[transition-state theory on HSE06-D3(BJ)//r²SCAN+rVV10] a-HfO2 with an OH site density of 6.7 sites/nm², reaction O-H* + ZrCp(NMe2)3 → O-Zr(C5H5)(NMe2)2* + HNMe2 (ZrCp(NMe2)3 = (cyclopentadienyl)tris(dimethylamido)zirconium) at a full inhibitor layer of butanethiol (bound by BuSH + OH* → C4H9S* + H2O; 3.3 per nm²), less one molecule per cell,, 1.19 nm² cell, gas at 10 Pa (remark: not checked against measurements; an unconfirmed saddle; one patch of a glass that a learned potential made; the separated products may be too high; with estimated vibrations): log10 of the net rate per site in s⁻¹, ignoring competing reactions (150 °C) = 2.4, log10 of the net rate per site in s⁻¹, ignoring competing reactions (250 °C) = 1.0, log10 of the net rate per site in s⁻¹, ignoring competing reactions (350 °C) = 0.1